DFT results

With r2SCAN+D4, we obtain for neutral V_Cd (site 1 of 4) in Cd4Zn3SeTe6 [R3m] (supercell size: 42 atoms, reference: pure elements) a formation energy E_f of 2.55 eV.
With r2SCAN-L, we obtain for neutral As_P in ordered In0.25Al0.75P0.25As0.75 [Pmm2] (supercell size: 32 atoms, reference: pure elements) a formation energy E_f of 0.19 eV.
With PET-OMat-S (machine-learned potential), we obtain for neutral Pd_V (next to 8 Pd and 4 V) in V5Pd7 [C2/m] (V-rich environment, 36 atoms per supercell) a formation energy E_f of 0.23 eV.
With LDA, we obtain for a neutral Ga-on-In antisite in InGa3Se4 [Pmm2] (32-atom cell, from the pure elements) (remark: doubtful: it includes the strain energy of another functional's geometry) a formation energy E_f of -0.03 eV.
Calculations on neutral V_F in cerium fluorosulfide [P4/nmm] (supercell size: 24 atoms, reference: pure elements) with HSE06 (remark: doubtful: it includes the strain energy of another functional's geometry) yield a formation energy E_f of -2.07 eV.
Calculations on neutral V_Cs in caesium lead iodide [Cmcm] (supercell size: 30 atoms, reference: pure elements) with r2SCAN+rVV10 (remark: doubtful: it includes the strain energy of another functional's geometry) yield a formation energy E_f of 4.64 eV.
With r2SCAN, we obtain for a neutral Ca interstitial in BaCaCu2Si2 [P-3m1] (24-atom cell, from the pure elements) (remark: doubtful: it includes the strain energy of another functional's geometry) a formation energy E_f of 2.89 eV.
With r2SCAN, we obtain for neutral V_H in Rb2ZnAsH [P21/m] (supercell size: 30 atoms, reference: pure elements) a formation energy E_f of 0.99 eV.
Calculations on a neutral S vacancy (site 3 of 3) in Mo3ReS6Te2 [Pmm2] (24-atom cell, from the pure elements) with MACE-MPA-0 (machine-learned potential) (remark: doubtful: it includes the strain energy of another functional's geometry) yield a formation energy E_f of 2.74 eV.
With LDA, we obtain for neutral Ir_Ni in Ir2RhNiAl4 [P4mm] (supercell size: 32 atoms, reference: pure elements) (remark: doubtful: it includes the strain energy of another functional's geometry) a formation energy E_f of -0.60 eV.
Calculations on a neutral Ca-on-Rh antisite in CaMg4Rh [Pmma] (48-atom cell, from the pure elements) with HSE06 (remark: doubtful: it includes the strain energy of another functional's geometry) yield a formation energy E_f of 3.57 eV.
Calculations on a neutral Ni-on-Sn antisite (9-fold site) in Ca2NiSn2 [C2/m] (30-atom cell, from the pure elements) with PET-OMat-S (machine-learned potential) yield a formation energy E_f of 1.54 eV.
With AM05, we obtain for neutral Ru_Al (13-fold site) in RuGa2Al6 [P31m] (supercell size: 27 atoms, reference: pure elements) (remark: doubtful: it includes the strain energy of another functional's geometry) a formation energy E_f of 0.05 eV.
With r2SCAN, we obtain for a neutral Se vacancy (next to 3 Cd and 1 Mg) in Mg2Cd4S3Se3 [P3m1] (48-atom cell, from the pure elements) a formation energy E_f of 3.19 eV.
Calculations on neutral Hg_Zn (site 3 of 3) in Hg3Zn3S2Se4 [P3m1] (supercell size: 48 atoms, reference: pure elements) with PBEsol yield a formation energy E_f of 1.03 eV.
Calculations on neutral Ge_i in Cu2Ge [P4/nmm] (Cu-rich environment, 24 atoms per supercell) with PET-OMAD-S (machine-learned potential) (remark: doubtful: the cell, or its vacuum, may be too small for this result) yield a formation energy E_f of 0.92 eV.